First-principles data

- K2SrBe2F8 (R-3m): r²SCAN shifted to the HSE06 gap long-wavelength limit of the optical refractive index n∞ 1.42, ε∞ 2.00, n at 589 nm 1.42, Δn(λ → ∞) 0.008, 589 nm birefringence 0.008, Abbe number Vd 130
- Ta3O7F (Cmmm): r²SCAN shifted to the HSE06 gap long-wavelength limit of the optical refractive index n∞ 2.17, ε∞ 4.71, n at 589 nm 2.24, Δn(λ → ∞) 0.162, 589 nm birefringence 0.175, Abbe number Vd 23
- Mn2Ti3Sn(PO4)6 (R3): r²SCAN+U shifted to the HSE06 gap long-wavelength limit of the optical refractive index n∞ 1.80, ε∞ 3.24, n at 589 nm 1.69, Δn(λ → ∞) 0.169, 589 nm birefringence 0.189, photon energy hν at the 1 per micron onset of direct absorption 1.62 eV
- TiMnCoGe (F-43m): r²SCAN shifted to the HSE06 gap long-wavelength limit of the optical refractive index n∞ 4.67, ε∞ 21.8, n at 589 nm 6.09, photon energy hν at the 1 per micron onset of direct absorption 1.50 eV, computed onset energy in excess of the band gap Eg 0.29 eV, photon energy hν at the 10 per micron onset of direct absorption 1.94 eV
- ordered Cs0.4Li0.6Br (C2/m): r²SCAN+rVV10 shifted to the HSE06 gap long-wavelength limit of the optical refractive index n∞ 1.71, ε∞ 2.92, n at 589 nm 1.74, Δn(λ → ∞) 0.011, 589 nm birefringence 0.012, Abbe number Vd 39
- CaSnSi4O10 (P4/ncc): r²SCAN shifted to the HSE06 gap long-wavelength limit of the optical refractive index n∞ 1.69, ε∞ 2.86, n at 589 nm 1.72, Δn(λ → ∞) 0.022, 589 nm birefringence 0.022, Abbe number Vd 37
- KCuSe (P63/mmc): r²SCAN shifted to the HSE06 gap long-wavelength limit of the optical refractive index n∞ 2.40, ε∞ 5.78, n at 589 nm 2.52, Δn(λ → ∞) 0.553, 589 nm birefringence 0.611, photon energy hν at the 1 per micron onset of direct absorption 1.35 eV
- TlPaVO5 (C2/c): r²SCAN shifted to the HSE06 gap long-wavelength limit of the optical refractive index n∞ 2.13, ε∞ 4.54, n at 589 nm 2.32, Δn(λ → ∞) 0.123, 589 nm birefringence 0.198, photon energy hν at the 1 per micron onset of direct absorption 2.32 eV
- La2MnAlS6 (P21/c): r²SCAN shifted to the HSE06 gap long-wavelength limit of the optical refractive index n∞ 2.92, ε∞ 8.52, n at 589 nm 2.95, Δn(λ → ∞) 0.220, 589 nm birefringence 0.294, photon energy hν at the 1 per micron onset of direct absorption 1.37 eV
- RbCdMnBr5 (C2/c): r²SCAN+U+rVV10 shifted to the HSE06 gap long-wavelength limit of the optical refractive index n∞ 1.83, ε∞ 3.34, n at 589 nm 1.87, Δn(λ → ∞) 0.044, 589 nm birefringence 0.051, Abbe number Vd 24
- K2LiTaO4 (I-4): r²SCAN shifted to the HSE06 gap long-wavelength limit of the optical refractive index n∞ 1.70, ε∞ 2.87, n at 589 nm 1.72, Δn(λ → ∞) 0.019, 589 nm birefringence 0.019, Abbe number Vd 47
- K2SnI4 (Cmmm): r²SCAN+rVV10 shifted to the HSE06 gap long-wavelength limit of the optical refractive index n∞ 2.01, ε∞ 4.03, n at 589 nm 2.13, Δn(λ → ∞) 0.065, 589 nm birefringence 0.088, Abbe number Vd 11
- C14H17N3O4S (P-1): r²SCAN+rVV10 shifted to the HSE06 gap long-wavelength limit of the optical refractive index n∞ 1.90, ε∞ 3.61, n at 589 nm 2.07, Δn(λ → ∞) 0.633, 589 nm birefringence 0.953, photon energy hν at the 1 per micron onset of direct absorption 2.89 eV
- Tb2O(SeO3)2 (P42/ncm): r²SCAN shifted to the HSE06 gap long-wavelength limit of the optical refractive index n∞ 1.96, ε∞ 3.83, n at 589 nm 1.99, Δn(λ → ∞) 0.066, 589 nm birefringence 0.073, Abbe number Vd 40
- K2CdHBr5 (Cmc21): r²SCAN+rVV10 shifted to the HSE06 gap long-wavelength limit of the optical refractive index n∞ 1.81, ε∞ 3.27, n at 589 nm 1.85, Δn(λ → ∞) 0.004, 589 nm birefringence 0.005, Abbe number Vd 28
- Ca3VN3 (Cmcm): r²SCAN shifted to the HSE06 gap long-wavelength limit of the optical refractive index n∞ 2.68, ε∞ 7.16, Δn(λ → ∞) 0.785, 589 nm birefringence 0.994, photon energy hν at the 1 per micron onset of direct absorption 1.89 eV, computed onset energy in excess of the band gap Eg 0.00 eV
- B2AsP (I-42d): r²SCAN shifted to the HSE06 gap long-wavelength limit of the optical refractive index n∞ 2.93, ε∞ 8.56, n at 589 nm 3.08, Δn(λ → ∞) 0.009, 589 nm birefringence 0.009, photon energy hν at the 1 per micron onset of direct absorption 3.85 eV
- C13H16BNO2 (C2/c): r²SCAN+rVV10 shifted to the HSE06 gap long-wavelength limit of the optical refractive index n∞ 1.67, ε∞ 2.79, n at 589 nm 1.71, Δn(λ → ∞) 0.318, 589 nm birefringence 0.366, Abbe number Vd 25
- Li2MgCdBi2 (P-4m2): r²SCAN+rVV10 shifted to the HSE06 gap long-wavelength limit of the optical refractive index n∞ 3.71, ε∞ 13.8, n at 589 nm 4.05, Δn(λ → ∞) 0.045, 589 nm birefringence 0.048, photon energy hν at the 1 per micron onset of direct absorption 0.50 eV
- C12H16S2 (Pc): r²SCAN+rVV10 shifted to the HSE06 gap long-wavelength limit of the optical refractive index n∞ 1.77, ε∞ 3.14, n at 589 nm 1.81, Δn(λ → ∞) 0.262, 589 nm birefringence 0.291, Abbe number Vd 33
- K2TlSmI6 (R3): r²SCAN+rVV10 shifted to the HSE06 gap long-wavelength limit of the optical refractive index n∞ 1.95, ε∞ 3.80, n at 589 nm 2.04, Δn(λ → ∞) 0.013, 589 nm birefringence 0.013, Abbe number Vd 15
- Cs3InI4 (Cmmm): r²SCAN+rVV10 shifted to the HSE06 gap long-wavelength limit of the optical refractive index n∞ 1.86, ε∞ 3.47, n at 589 nm 1.94, Δn(λ → ∞) 0.013, 589 nm birefringence 0.016, Abbe number Vd 16
- Tl2Ti(IO3)6 (R-3): r²SCAN shifted to the HSE06 gap long-wavelength limit of the optical refractive index n∞ 2.12, ε∞ 4.50, n at 589 nm 2.20, Δn(λ → ∞) 0.057, 589 nm birefringence 0.053, Abbe number Vd 19
- Sr2Mn(PO4)(P2O7) (P21/c): r²SCAN+U shifted to the HSE06 gap long-wavelength limit of the optical refractive index n∞ 1.71, ε∞ 2.92, n at 589 nm 1.74, Δn(λ → ∞) 0.090, 589 nm birefringence 0.114, Abbe number Vd 30
- Sr3NpO6 (R-3): r²SCAN shifted to the HSE06 gap long-wavelength limit of the optical refractive index n∞ 1.84, ε∞ 3.38, n at 589 nm 1.87, Δn(λ → ∞) 0.019, 589 nm birefringence 0.021, Abbe number Vd 37
- Rb2SnSeS2 (C2/m): r²SCAN+rVV10 shifted to the HSE06 gap long-wavelength limit of the optical refractive index n∞ 2.02, ε∞ 4.08, n at 589 nm 2.12, Δn(λ → ∞) 0.168, 589 nm birefringence 0.203, Abbe number Vd 14
- Zn2SnSiN4 (I-4): r²SCAN shifted to the HSE06 gap long-wavelength limit of the optical refractive index n∞ 2.27, ε∞ 5.17, n at 589 nm 2.37, Δn(λ → ∞) 0.006, 589 nm birefringence 0.005, Abbe number Vd 15
- Cs3LaTm2Se6 (C2/m): r²SCAN+rVV10 shifted to the HSE06 gap long-wavelength limit of the optical refractive index n∞ 2.27, ε∞ 5.13, n at 589 nm 2.40, Δn(λ → ∞) 0.070, 589 nm birefringence 0.097, Abbe number Vd 11
- CsAgBr6 (P-1): r²SCAN+rVV10 shifted to the HSE06 gap long-wavelength limit of the optical refractive index n∞ 2.84, ε∞ 8.09, n at 589 nm 2.14, Δn(λ → ∞) 1.871, 589 nm birefringence 1.706, photon energy hν at the 1 per micron onset of direct absorption 1.06 eV
- CaCr2F12 (P-1): r²SCAN+U+rVV10 shifted to the HSE06 gap long-wavelength limit of the optical refractive index n∞ 1.72, ε∞ 2.97, n at 589 nm 1.78, Δn(λ → ∞) 0.046, 589 nm birefringence 0.048, Abbe number Vd 14
- RbCeS2Cl (P21/m): r²SCAN+rVV10 shifted to the HSE06 gap long-wavelength limit of the optical refractive index n∞ 2.16, ε∞ 4.68, n at 589 nm 2.40, Δn(λ → ∞) 0.367, 589 nm birefringence 0.569, photon energy hν at the 1 per micron onset of direct absorption 2.57 eV
- BaLaAlS4 (P21/m): r²SCAN+rVV10 shifted to the HSE06 gap long-wavelength limit of the optical refractive index n∞ 2.27, ε∞ 5.17, n at 589 nm 2.38, Δn(λ → ∞) 0.053, 589 nm birefringence 0.048, Abbe number Vd 17